First-principles data

compound	system	functional	remark	NQCC C_Q for ¹⁷O [MHz]	quadrupolar asymmetry parameter ηQ
amorphous InGaZnO4 generated with a cooling rate of 270 K/ps	O atom (bonded to 2 In, 1 Ga and 1 Zn; 3.25 Å from the defect) at interstitial H (charge -1; as a hydroxyl; nearest metals Zn at 2.5 Å, In at 2.7 Å, Ga at 2.9 Å, In at 3.0 Å and In at 3.0 Å)	r2SCAN	such values missed their lab check; a learned potential made the glass; it may ionize in a larger cell; metals trap two of the electrons, and in HSE06 such forms are almost never as stable as charge +1	-2.85	0.56